Calculated properties

With HSE06, we obtain for near-interface H interstitial in GeO$_2$/Ge(110) (7.7 Å into the Ge from interface 1, bonded to 2 Ge at charge +1, bonded to 1 Ge at charge -1, Fermi level at the VBM of Ge, against H2 molecules) (remark: one site in one model; its depth differs with its charge; not checked against measurements) a ΔH$_f$ (q = -1) of 1.96 eV. With optB88-vdW//rev-vdW-DF2, we obtain for cyclo[CH2CH2CH2CH2CH2CH] adsorbed on Ir(100) (remark: the same calculation in rev-vdW-DF2 missed its lab check) a formation energy relative to CH$_4$(g) and H$_2$(g) of 3.38 eV.